compound & symmetry & method & result \\
\hline
AgCuGaBS4 & P2221 & r2SCAN+rVV10 & shear modulus 36 GPa; Young's modulus 96 GPa \\
Sn$_{4}$B$_{2}$O$_{11}$ & #3 & the study of doping limits (r2SCAN, against HSE06's band edges) & p-type doping limit above the valence-band top 1.06 eV \\